Calculated properties

- orthorhombic Co4ZrNbGe4 (space group Cmmm, no. 65): DFT-r2SCAN mean distance from Nb to its 16 nearest neighbours 3.015 Å